Computed values

| compound | symmetry | case | method | result |
|---|---|---|---|---|
| ordered Sc0.6Al0.4N | I4/mmm, #139 | (110) face, 4.3 Å slab | PBEsol | average nearest-neighbor distance ⟨dNN⟩ 2.046 angstrom; film thickness t from the outermost nuclear positions 2.261 angstrom; minimum nearest-neighbour distance 1.941 angstrom |
| ThCr2Si2-type BaPd2As2 | - | (100) face, 4.5 Å slab | PBEsol | average nearest-neighbor distance ⟨dNN⟩ 2.589 angstrom; film thickness t from the outermost nuclear positions 2.430 angstrom; minimum nearest-neighbour distance 2.474 angstrom |
| W | - | (111) slab, thickness ~7 Å, Nb replacing the outermost W atoms | PBE | average nearest-neighbor distance ⟨dNN⟩ 2.661 angstrom; thickness between the outermost atoms 6.236 angstrom; first-neighbor distance from a substitutional site to the film's host atoms 2.678 angstrom |
| wurtzite AlSb | - | (10-10) face, 11.3 Å slab | PBEsol | average nearest-neighbor distance ⟨dNN⟩ 2.641 angstrom; film thickness t from the outermost nuclear positions 9.380 angstrom; minimum nearest-neighbour distance 2.586 angstrom |
| TiMo2 | Fmmm, #69 | (001) face, 13.1 Å slab | PBEsol | average nearest-neighbor distance ⟨dNN⟩ 2.628 angstrom; film thickness t from the outermost nuclear positions 10.81 angstrom; minimum nearest-neighbour distance 2.617 angstrom |
| NbReGe4 | C2/m | (100) surface, 12.4 Å film | PBEsol | average nearest-neighbor distance ⟨dNN⟩ 2.635 angstrom; film thickness t from the outermost nuclear positions 11.33 angstrom; minimum nearest-neighbour distance 2.577 angstrom |
| pyrite-type PdSe2 | - | (110) face, 4.4 Å slab | PBE | average nearest-neighbor distance ⟨dNN⟩ 2.398 angstrom; film thickness t from the outermost nuclear positions 4.879 angstrom; minimum nearest-neighbour distance 2.371 angstrom |
| chalcopyrite CdSiAs2 | - | (110) face, 4.2 Å slab | PBE | average nearest-neighbor distance ⟨dNN⟩ 2.388 angstrom; film thickness t from the outermost nuclear positions 3.347 angstrom; minimum nearest-neighbour distance 2.302 angstrom |
| LaTaO4 | I-4m2, #119 | (100) face, 6.0 Å slab | PBEsol | average nearest-neighbor distance ⟨dNN⟩ 1.992 angstrom; film thickness t from the outermost nuclear positions 5.571 angstrom; minimum nearest-neighbour distance 1.843 angstrom |
| KMnS2 | C2/c, #15 | (001) face, 4.9 Å slab | PBE | average nearest-neighbor distance ⟨dNN⟩ 2.516 angstrom; film thickness t from the outermost nuclear positions 3.773 angstrom; minimum nearest-neighbour distance 2.302 angstrom |
| corundum (Al2O3) | - | (0001) face, 6.6 Å slab | PBE | average nearest-neighbor distance ⟨dNN⟩ 1.790 angstrom; film thickness t from the outermost nuclear positions 4.372 angstrom; minimum nearest-neighbour distance 1.701 angstrom |
| ZrN | P6_3/mmc, #194 | (10-10) face, 5.5 Å slab | LDA | average nearest-neighbor distance ⟨dNN⟩ 2.169 angstrom; film thickness t from the outermost nuclear positions 4.022 angstrom; minimum nearest-neighbour distance 2.150 angstrom |
| Li2O | Fm-3m, #225 | (111) face, 10.5 Å slab | r2SCAN | average nearest-neighbor distance ⟨dNN⟩ 1.974 angstrom; film thickness t from the outermost nuclear positions 9.205 angstrom; minimum nearest-neighbour distance 1.966 angstrom |
| PdCoO2 delafossite | - | (11-20) face, 8.6 Å slab | PBE | average nearest-neighbor distance ⟨dNN⟩ 1.906 angstrom; film thickness t from the outermost nuclear positions 7.125 angstrom; minimum nearest-neighbour distance 1.847 angstrom |
| orthorhombic PdGe | - | (001) face, 12.4 Å slab | PBEsol | average nearest-neighbor distance ⟨dNN⟩ 2.485 angstrom; film thickness t from the outermost nuclear positions 11.24 angstrom; minimum nearest-neighbour distance 2.472 angstrom |
| rhombohedral Sb | - | (0001) face, 18.4 Å slab | r2SCAN | average nearest-neighbor distance ⟨dNN⟩ 2.929 angstrom; film thickness t from the outermost nuclear positions 16.97 angstrom; minimum nearest-neighbour distance 2.926 angstrom |